Computed values

r2SCANh gives C$_{16}$Si$_{15}$W (I$\bar{4}$3m) a volume of 10.5 Å³/atom.

r2SCAN gives Mn3Ni9Ga3Al (Pm-3m) a volume of 11.8 Å³/atom.

r2SCAN predicts that AlCuNb (Amm2) has a volume of 14.5 Å³/atom.

r2SCAN+rVV10 predicts that AuIK$_{2}$ (I4$_{1}$/amd) has a volume of 39.5 Å³/atom.